DFT results

Q: What does DFT (r2SCAN) give for the $\mathrm{Va_{O}}$–$\mathrm{Ga_{Hf}}$ pair in HfZrO$_4$ (Pc) (on the O site with 2 Hf + 1 Zr neighbours at a mean 2.11 Å, net spin 1 μB at charge 0 and 0 μB at charge -1) (remark: one charge is never the lowest (negative U))?
A: The mass-weighted displacement ΔQ between the charge states (0/-1) is 6.84 amu^½ Å and the largest displacement of an atom between the charge states (0/-1) is 0.77 Å.

Q: What does r²SCAN on HSE06 geometries give for the $\mathrm{Be_{Al}}$–$\mathrm{B_{Al}}$ pair in w-AlN (charge 0, spin 1/2, about C1 symmetry, nucleus: B with 4 N at 1.60 to 1.67 Å, part of the defect, 1.6 Å from the atom with the most spin) (remark: in a test radical the isotropic part was over 25% off the all-electron value)?
A: The isotropic ¹¹B hyperfine coupling a is -25.9 MHz and the axial ¹¹B hyperfine coupling b (A∥ = a + 2b) is 2.32 MHz.

Q: What does DD-r²SCAN give for Mg on Si's site next to P on C's site in 4H-SiC (P63mc) (on the quasi-cubic site of C and the quasi-cubic site of Si, net spin 2 μB at charge +1 and 1 μB at charge 0) (remark: the spin is unsure; such values missed their lab check)?
A: The relaxation energy (charge +1, from the geometry of charge 0) is 0.38 eV, the Huang Rhys factor (charge +1, from the geometry of charge 0) is 6.2, the effective phonon energy (charge +1, along the +1/0 configuration coordinate) is 54 meV, the relaxation energy (charge 0, from the geometry of charge +1) is 0.42 eV, the Huang Rhys factor (charge 0, from the geometry of charge +1) is 6.5 and the effective phonon energy (charge 0, along the +1/0 configuration coordinate) is 58 meV.

Task: estimate the HSE06 + one-dimensional multiphonon theory result for the $\mathrm{Va_{O}}$–$\mathrm{Zr_{Si}}$ pair in low quartz (SiO$_2$) (net spin 0 μB at charge 0 and 1 μB at charge -1) (remark: such values missed their lab check badly, and real capture can be far faster).
Answer: direct multiphonon capture cross-section at 300 K (electron capture at charge 0) 7.6e-16 cm², direct multiphonon capture cross-section at 150 K (electron capture at charge 0) 1.2e-15 cm², direct multiphonon capture cross-section at 450 K (electron capture at charge 0) 5.7e-16 cm², direct multiphonon capture coefficient at 300 K (electron capture at charge 0) 1.3e-08 cm³/s and activation energy of the capture cross-section near 300 K (electron capture at charge 0) -0.02 eV

Q: What does harmonic transition-state theory on rev-vdW-DF2 give for bond cleavage in CH$_3$OH* yielding CH$_3$O* and H* on the (111) facet of Ir after preadsorption of 1.9 C5H4Et per nm² (1.61 nm² cell) (remark: this method missed its lab check on clean surfaces' barriers; any barrier to entering the layer is left out)?
A: The log10 of the reaction probability per collision from the gas (300 °C, if the layer doesn't block it) is -3.4.

Task: estimate the DFT (r2SCAN) result for an O atom (bonded to 2 In and 1 Ga; 3.83 Å from the defect) at interstitial H (charge +1; as a hydroxyl; nearest metals Zn at 2.4 Å, Zn at 2.4 Å, Zn at 2.7 Å, In at 2.8 Å and Ga at 2.9 Å) in low-density a-InGaZnO$_4$ model with ρ = 5.24 g·cm⁻³ (remark: not checked against measurements; a learned potential made the glass; includes a lasting rearrangement of the glass; without the cell's charged background, about 0.2 eV higher per unit of positive charge; with the core hole its sign may differ).
Answer: initial-state O 1s binding-energy shift (relative to its element's mean in the defect-free film) -0.24 eV and initial-state O 1s binding-energy shift (relative to the same atom without the defect) 0.09 eV

Task: estimate the harmonic transition-state theory on rev-vdW-DF2 result for the reaction SiF3CH3* → CH3* + SiF3* on Pt(111) (remark: this method missed its lab check on barriers).
Answer: log10 of the forward rate constant in s⁻¹ (200 °C) -1.2, log10 of the forward rate constant in s⁻¹ (300 °C) 1.0, log10 of the forward rate constant in s⁻¹ (400 °C) 2.5, log10 of the backward rate constant in s⁻¹ (300 °C, per site at unit coverages) -5.7 and log10 of the reaction probability per collision from the gas (300 °C) -12.1

Q: What does DFT (r2SCAN) give for an ordered substitutional alloy with Nb occupying 1/16 of the Ru sites in Ru (P6$_3$/mmc) (neutral Ru15Nb cell of symmetry P-6m2, in tension along [0001], other stresses relaxed)?
A: The distance between the Ru-Ru neighbours that the load stretches most (at 10% tensile strain) is 2.860 Å, the distance between the Ru-Ru neighbours that the load stretches most (at 11.1% tensile strain) is 2.936 Å, the distance between the Ru-Ru neighbours that the load stretches most (at 12.5% tensile strain) is 3.018 Å and the distance between the Ru-Ru neighbours that the load stretches most (at 15% tensile strain) is 3.137 Å.